Simulation summary

transition-state theory on HSE06-D3(BJ)//r2SCAN+rVV10 gives bis(2,4-dimethylpentadienyl)ruthenium adsorbed on a full inhibitor layer of bis(dimethylamino)dimethylsilane (bound by SiMe2(NMe2)2 + H* → SiC4H12N* + C2H7N; 0.7 per nm²) on methylated amorphous SiO2 (a model of SiOCH), with 2.8 Si-CH3 and 1.4 OH per nm² (1.45 nm² cell, gas at 10 Pa) (remark: not checked against measurements; one patch of a glass that a learned potential made; the slab may have a lower form; with estimated vibrations) a log10 θ$_{mol}$,eq (fractional, non-reactive) at 250 °C of -8.1.